DFT results

At the rev-vdW-DF2//r2SCAN+rVV10 level, tetraisopropoxohafnium adsorbed on a full inhibitor layer of acetic acid (bound by AcOH + OH* → C2H3O2* + H2O; 3.4 per nm²), less one molecule per cell, on non-crystalline SiO2 with 4.1 surface OH groups per square nanometer (1.45 nm² cell) (remark: not checked against measurements; one patch of a glass that a learned potential made; the slab has a lower form) shows a ΔE_ads for the molecularly adsorbed state (negative = stable) of -1.44 eV.